Computed values

Task: estimate the HSE06 result for NaInHfF6 (space group P-31c).
Answer: calculated smallest valence-to-conduction band separation at the same k-point 5.30 eV, bandgap calculated with spin–orbit coupling (SOC) 5.29 eV and calculated minimum direct band gap with spin-orbit coupling 5.29 eV

Task: estimate the HSE06 result for NaTl5Cl6 (space group C2/m).
Answer: calculated smallest valence-to-conduction band separation at the same k-point 3.35 eV, bandgap calculated with spin–orbit coupling (SOC) 3.12 eV and calculated minimum direct band gap with spin-orbit coupling 3.14 eV

Task: estimate the HSE06 result for HfV2O7 (space group Pa-3).
Answer: calculated smallest valence-to-conduction band separation at the same k-point 4.18 eV, bandgap calculated with spin–orbit coupling (SOC) 4.14 eV and calculated minimum direct band gap with spin-orbit coupling 4.17 eV

Q: What does HSE06 give for Na3Ba2NpO6 (space group C2/m)?
A: The calculated smallest valence-to-conduction band separation at the same k-point is 2.99 eV.